Simulation summary

Calculations on an In atom (bonded to 6 O at 2.13 to 2.34 Å) in amorphous InGaZnO<sub>4</sub> generated with a cooling rate of 270 K/ps (pristine structure from quench run 1) with LAK on r2SCAN geometries (remark: such values missed their lab check, which had only other elements; a learned potential made the glass; the sign means little, as η is near 1) yield a QCC C_Q for In-115 of -72 MHz. Calculations on an isolated slab with 5 metal-atom layers built from bulk P21/c Hf<sub>0.5</sub>Zr<sub>0.5</sub>O<sub>2</sub> in the (111) orientation (alternating Hf and Zr planes, 1 H<sub>2</sub>O adsorbed per 49 Å² cell on each surface) with r2SCAN+rVV10 (remark: not checked against measurements; sensitive to the arrangement of H) yield a ⟨d<sub>M</sub>–O⟩ for μ_2-O at the lower-E<sub>vac</sub> surface of 2.02 Å, a mean Bader partial charge of O with cation coordination number 2 at the lower-vacuum-level termination of -1.28 e, a ⟨d<sub>M</sub>–O⟩ for μ_3-O at the lower-E<sub>vac</sub> surface of 2.14 Å, a mean Bader partial charge of O with cation coordination number 3 at the lower-vacuum-level termination of -1.32 e, a ⟨d<sub>M</sub>–O⟩ for μ_4-O at the lower-E<sub>vac</sub> surface of 2.21 Å and a mean Bader partial charge of O with cation coordination number 4 at the lower-vacuum-level termination of -1.34 e. With B3LYP-D4/C-PCM, we obtain for the first transition state in the aqueous cleavage of the Si-O bond of Si(CH2Cl)(OH)2-OSiH3 (a cluster model of a low-k film or a silane's monolayer) by HF (3 further explicit waters, etchant at 1 mol/L, associative path; at this point: Si-F forms and 2 H transfers) an interatomic distance r(Si-O) for the bond to the departing group of 1.697 Å, an absolute value of the imaginary frequency of 308 cm-1, a length of the partially formed Si-F bond of 1.926 Å and a ∠(incoming group···central atom–leaving group) of 176 degrees. With ωB97M-V//PBE0-D3(BJ), we obtain for the gas-phase reaction Sb(nPr)3 → Sb(nPr)2 + nPr a bond dissociation enthalpy at 298 K of 237.0 kJ mol⁻¹, a Δ<sub>r</sub>G (298 K, 1 bar) of 176 kJ mol⁻¹, a Δ<sub>r</sub>G (500 K, 1 bar) of 133 kJ mol⁻¹ and a Δ<sub>r</sub>G (700 K, 1 bar) of 90 kJ mol⁻¹. Calculations on the aqueous cleavage of the B-N bond of B(NH2)(OH)-NHB(NH2)2 (a cluster model of boron nitride) by F⁻ (1 M etchant, 3 more waters treated explicitly, associative channel) with PBE0-D3(BJ)/SMD//B3LYP-D4 (remark: this method missed its lab check) yield an overall free-energy barrier ΔG‡ (25 °C, largest climb from the reactants or any earlier minimum) of 93.8 kJ mol⁻¹ and a log10 k (Eyring, per bond, k in s⁻¹, 25 °C, 1 M etchant) of -3.6. Calculations on a Ga atom (neighbours O at 1.80, 1.81, 1.93 and 1.99 Å; nearest metal Zn at 2.96 Å; 2.63 Å from the defect) at interstitial H (charge +1; as a hydroxyl; nearest metals In at 2.6 Å, Ga at 2.6 Å, In at 2.7 Å, Ga at 2.7 Å and Ga at 3.0 Å) in a-In–Ga–Zn–O with cation ratio In:Ga:Zn = 2:2:1 with HSE06 ΔSCF on r2SCAN geometries (remark: not checked against measurements; a learned potential made the glass; without the cell's charged background, about 0.2 eV higher per unit of positive charge) yield a Ga 2p core-level binding energy shift relative to the Ga average in the defect-free film of 0.99 eV. With HSE06-D3(BJ)//r2SCAN+rVV10, we obtain for the reaction O-H* + MoCp2H2 → O-MoH(C5H5)2* + H2 (MoCp2H2 = bis(cyclopentadienyl)dihydridomolybdenum) at a full inhibitor layer of (dimethylamino)trimethylsilane (bound by SiMe3(NMe2) + H* → SiC3H9* + C2H7N; 2.8 per nm²), less one molecule per cell, on a-SiO<sub>2</sub> with an OH site density of 4.1 sites/nm² (lateral cell area: 1.45 nm²) (remark: not checked against measurements; one patch of a glass that a learned potential made; the slab has a lower form) a ΔE, separated reactants → adsorbed products of 0.19 eV and a reaction energy from the separated reactants to the separated products of 0.11 eV. With transition-state theory on r2SCAN+rVV10, we obtain for the reaction C4H10N* → C4H9N + H* at a full inhibitor layer of butylamine (bound by BuNH2 → C4H10N* + ½ H2; 5.9 per nm²) on bare (110) face of molybdenum (lateral cell area: 1.54 nm²) (remark: this method missed its lab check on layers' densities and losses) an E<sub>a</sub> for desorption of the gaseous product (Arrhenius, 250 °C) of 2.19 eV, a lg(A/s⁻¹), desorption of the gaseous product, T = 250 °C of 19.4 and a log10(k<sub>des</sub>/s⁻¹) of the gaseous product at 250 °C of -1.7. With HSE06, we obtain for diffusion of interstitial In in Hf1 O2 (#29) (path: the lowest for long-range travel along one line, charge +3) (remark: depends on the cell's size; not checked against measurements) a minimum eigenvalue of ΔP<sub>ij</sub> = P<sub>ij</sub>(saddle) − ⟨P<sub>ij</sub>(ground state)⟩, averaged over orientations, P being the elastic dipole tensor (positive for expansion) of -16.7 eV, a middle principal value of the elastic dipole difference between the transition state and the orientational average of the ground state, positive for expansion of -1.0 eV and a largest eigenvalue of ΔP<sub>ij</sub> = P<sub>ij</sub>(saddle) − ⟨P<sub>ij</sub>(ground state)⟩ averaged over orientations (positive for lattice expansion) of 21.0 eV. Calculations on gaseous RuO2Br⁺ (triplet, cation of: bromodioxoruthenium) with ωB97M-V//ωB97X-D3(BJ) (remark: the singlet is spin-contaminated, so the true gap may differ much; a ground state's spin is unsure) yield a triplet-to-singlet electronic energy change of 0.01 eV. With rev-vdW-DF2, we obtain for I(ads) on HfN(100), Hf/N-terminated (remark: the program warned about an electronic state) an adsorption-induced change in zero-point energy of 0.01 eV, a net atoms-in-molecules (AIM) charge of the adsorbate of -0.68 e, a work function change upon adsorption at one adsorbate per 1.03 nm² of 0.92 eV and a maximum harmonic vibrational wavenumber of the adsorbate of 114 cm-1. Calculations on the point defect Ni<sub>C</sub> in beta-SiC (q = +2, Ni relaxed off-site to a vacancy–interstitial-like geometry, no electron–phonon scattering, defect density 1e20 cm⁻³) with PBEsol (partly with r2SCAN force constants) + T-matrix and Boltzmann transport (remark: the same calculation in r2SCAN missed its lab check on dopants that give free carriers; the defect's scattering is probably a little low; may not be converged in the phonon mesh; from a small supercell, whose images affect the defect strongly) yield a κ<sub>lat</sub> at 300 K with the defect modeled as a pure force-constant perturbation of 187 W/(m·K). Calculations on a free-standing 0.75 nm diameter [100] nanowire of TiSi2 (Fddd) (with a the shortest axis and c the longest, 15 atoms per repeat, as Ti5Si10) with PBEsol on rescaled r2SCAN geometries (remark: this method missed its lab check on elements' work functions; partly reconstructed from the ideal cut) yield a Φ of 4.39 eV. Calculations on the gas-phase dissociative electron attachment e⁻ + Ir(Me-amd)(CO)2 → Ir(CO)2 + Me-amd⁻ (Me-amd: N,N'-dimethylacetamidinato) with ωB97M-V//ωB97X-D3(BJ) (remark: not checked against measurements) yield a thermodynamic threshold energy at 0 K of 2.49 eV. With r2SCAN, we obtain for an O atom (bonded to 2 Ga and 1 Zn; 3.07 Å from the defect) (the lower in shift of 2 such) at an O vacancy holding one H (charge +1; as H on metal; the missing O was bonded to 1 In and 2 Ga; nearest metals Ga at 1.8 Å, In at 2.2 Å, Ga at 2.9 Å, Ga at 3.4 Å and Ga at 3.6 Å) in a-In–Ga–Zn–O with cation ratio In:Ga:Zn = 2:3:1 (remark: not checked against measurements; a learned potential made the glass; includes a lasting rearrangement of the glass; without the cell's charged background, about 0.2 eV higher per unit of positive charge; with the core hole its sign may differ) an O 1s BE shift (initial state only) vs. mean O BE of the defect-free film of -0.42 eV and an initial-state contribution to the O 1s binding energy shift, referenced to the same atom with no defect present of -0.06 eV. With r2SCAN, we obtain for substitutional Al on the Zr site in amorphous Zr<sub>61</sub>Ni<sub>39</sub> (unweighted average over sites) (remark: a learned potential made the glass) a q<sub>Bader</sub>(Al) of 0.96 e, a V<sub>Bader</sub>(Al) of 12.3 Å^3, a local moment on the Al atom of 0.0 Bohr magnetons and a shortest Al–X distance (X = any atom) of 2.47 Å. With RPBE, we obtain for an adsorbed Ni atom on the mixed Ni–Si termination of L1_2-ordered Ni<sub>3</sub>Si(100) (surface atoms displaced to the lowest-energy structure found in the as-cut cell) (remark: the same calculation in r2SCAN missed its lab check on pure metals' adatoms; uses lower magnetic states in which it wasn't relaxed) a migration energy of 0.16 eV and a ΔE<sub>f</sub> + ΔE<sub>m</sub> for diffusive transport, stoichiometric crystal at 300 °C of 0.71 eV. Calculations on the point defect H<sub>C</sub> in C (#227) (charge state -1, 2 unpaired electrons, off-center H, free-carrier scattering neglected, defect concentration 1 × 10²⁰ cm⁻³) with PBEsol (partly with r2SCAN force constants) + T-matrix and Boltzmann transport (remark: the same calculation in r2SCAN missed its lab check on dopants that give free carriers; leaves out scattering by the defect's spin or reorientation; from a small supercell, whose images affect the defect strongly) yield an avg. phonon-defect scattering rate (ΔM only, f = 4 THz) of 0.036 ns⁻¹, an avg. phonon-defect scattering rate (ΔM only, f = 6 THz) of 0.18 ns⁻¹, an avg. phonon-defect scattering rate (ΔM only, f = 8 THz) of 0.54 ns⁻¹, an avg. phonon-defect scattering rate (ΔM only, f = 12 THz) of 2.6 ns⁻¹, an avg. phonon-defect scattering rate (ΔM only, f = 16 THz) of 9.2 ns⁻¹ and an avg. phonon-defect scattering rate (ΔM only, f = 24 THz) of 39 ns⁻¹. Calculations on the reaction SiH3* → SiH2* + H* (decomposition of an adsorbed fragment; the group's H moves to a surface Si atom that is three or more bonds from its site, and its Si atom bonds to a surface Si atom that is two bonds from its site) at the two atoms of one dimer (Si-SiH3 and Si-H) on clean Si(001)-(2×1) apart from the reaction site (2.36 nm² slab cell) with RPBE//r2SCAN+rVV10 (remark: r2SCAN+rVV10 missed its lab check on barriers; a bare dimer is flat rather than buckled in some state; a spin crossing wasn't calculated) yield a forward reaction barrier, E<sub>a</sub>,fwd of 1.21 eV and an energy barrier of the reverse step of 1.48 eV. With r2SCAN+rVV10//rev-vdW-DF2, we obtain for the decomposition of surface-bound CH<sub>3</sub>NC(CH<sub>3</sub>)O to surface-bound CH<sub>3</sub>C(O)NCH<sub>2</sub> and hydrogen adatom on Ru(0001) (remark: the same calculation in rev-vdW-DF2 missed its lab check) an activation energy (E<sub>a</sub>) relative to the adsorbed reactant state of 0.54 eV. With TASK, we obtain for In-deficient site (V_In) with 2 H added, close to the a-HfO<sub>2</sub>/a-In<sub>3</sub>GaZn<sub>2</sub>O<sub>8</sub> interface (3.2 Å into the a-In<sub>3</sub>GaZn<sub>2</sub>O<sub>8</sub> from interface 1) (remark: one site in one model; shallow levels aren't counted) an equilibrium charge state over the entire bandgap of amorphous In<sub>3</sub>GaZn<sub>2</sub>O<sub>8</sub> of -1 e. With PBEsol, we obtain for the band of the rock of CH3 bonded to N (the 3rd highest in wavenumber of 3 such; 6 modes per cell) at the reacting site after the step Ge-H* + Hf(NMe2)4 → Ge-Hf(NMe2)3* + HNMe2 on Ge(100)-(2×1) with the dangling bond of each dimer atom saturated by H (lateral cell size 1.3 nm²) (remark: not checked against measurements; the product may have lower forms) an IR intensity per cell from the dynamic dipole normal to the surface of 0.8 km/mol. Calculations on NH<sub>3</sub>-promoted Si–O hydrolysis in water of Si(CH<sub>3</sub>)<sub>3</sub>-OSiH<sub>3</sub> (a cluster model of low-k organosilicate glass) (1 M etchant, 3 more waters treated explicitly, associative channel, distinct from the lowest-lying path found) with r2SCAN-D4/SMD//B3LYP-D4 (remark: this method missed its lab check) yield an overall free-energy barrier ΔG‡ (25 °C, largest climb from the reactants or any earlier minimum) of 91.6 kJ mol⁻¹. With B3LYP-D4/C-PCM, we obtain for the intermediate in the aqueous oxidation of the Si-Si bond of SiF3-Si(SiH3)3 (a cluster model of silicon) by H2O2 (3 further explicit waters, etchant at 1 mol/L, multistep oxidation; at this point: adduct) a Si–Si_LG distance (LG: leaving group) of 2.362 Å, a Si–O bond distance (new bond) of 1.802 Å and an angle θ between the newly formed bond and the bond to the leaving group (LG) of 86 degrees.